First-principles data

transition-state theory on RPBE with PBEsol's prefactor run on single vanadium atom on the (100) face of palladium (remark: the same calculation in r2SCAN+rVV10 missed its lab check on barriers; the adatom is metastable, as it's lower once it enters or rearranges the surface; the program warned about an electronic state; the slab's magnetism may be an artefact; the prefactor is assumed, and may be tenfold off; only a scale, as the barrier is under 3 kT) finished: adatom-surface atom exchange rate per path at 25 °C = 1.7e+12 s⁻¹, adatom-surface atom exchange rate per path at 100 °C = 2.2e+12 s⁻¹, adatom-surface atom exchange rate per path at 250 °C = 3e+12 s⁻¹, adatom-surface atom exchange rate per path at 400 °C = 3.6e+12 s⁻¹
transition-state theory on RPBE with r2SCAN+rVV10's prefactor run on a single Ir adatom on Pt(100) (remark: the same calculation in r2SCAN+rVV10 missed its lab check on barriers; functionals disagree on its spin; the prefactor is assumed, and may be tenfold off; only a scale, as the barrier is under 3 kT) finished: adatom-surface atom exchange rate per path at 400 °C = 1.8e+11 s⁻¹
transition-state theory on PBEsol run on a single Ir adatom on Al(110) (remark: the same calculation in r2SCAN+rVV10 missed its lab check on barriers; the adatom is metastable, as it's lower once it enters or rearranges the surface; the prefactor is assumed, and may be tenfold off) finished: adatom-surface atom exchange rate per path at 25 °C = 420000 s⁻¹, adatom-surface atom exchange rate per path at 100 °C = 1.5e+07 s⁻¹, adatom-surface atom exchange rate per path at 250 °C = 9e+08 s⁻¹, adatom-surface atom exchange rate per path at 400 °C = 9.4e+09 s⁻¹
transition-state theory on r2SCAN+rVV10 with PBEsol's prefactor run on Cu self-adatom on Cu(111) with 25 at.% Mo in the outermost layer (remark: not checked against measurements; the added element's arrangement is assumed; the prefactor is assumed, and may be tenfold off) finished: adatom-surface atom exchange rate per path at 250 °C = 1.1e+07 s⁻¹